Simulation summary

CoNiAl6 in R3m
functional: MACE-MPA-0 (machine-learned potential)
ΔEf: -0.06 eV per atom

monoclinic Mg₄Cd₆Se₃STe₆ in C2
functional: HSE06 hybrid DFT
ΔEf: -0.82 eV per atom

orthorhombic nickel trialuminide in Pnma
functional: r2SCAN meta-GGA
ΔEf: -0.42 eV per atom
measured: formation enthalpy -150.6 kJ/mol, or -0.3902 eV/atom (orthorhombic, 298 K)

tetragonal Hg₅S₂Se₂Te in I4̄m2
functional: PET-MAD-S 1.6 (machine-learned potential)
ΔEf: -0.22 eV per atom